An O atom (bonded to 1 In, 1 Ga and 2 Zn; 3.96 Å from the defect) at an O vacancy (charge 0; the missing O was bonded to 2 In, 1 Ga and 1 Zn; nearest metals Zn at 1.8 Å, Ga at 1.9 Å, In at 2.6 Å, In at 2.6 Å and Ga at 3.3 Å) in low-density amorphous InGaZnO4 (4.75 g/cm³) was studied in r²SCAN (remark: not checked against measurements; a learned potential made the glass; with the core hole its sign may differ), where its initial-state chemical shift of the O 1s binding energy from its mean in the defect-free film equals 0.04 eV and its O 1s BE shift (initial state only, same atom, defective minus pristine) equals 0.01 eV.